Compound	Case	Theory	Remark	C_Q(¹⁷O) [MHz]
reduced-density amorphous InGaZnO4 (ρ = 5.53 g cm⁻³)	O atom (bonded to 1 In and 2 Ga; 3.05 Å from the defect) at an O vacancy holding two H (charge 0; as two H on metals; the missing O was bonded to 1 In and 2 Ga; nearest metals Ga at 1.6 Å, In at 2.2 Å, Ga at 2.5 Å, Zn at 2.9 Å and Ga at 3.6 Å)	HSE06 on r2SCAN geometries	such values missed their lab check; a learned potential made the glass	3.54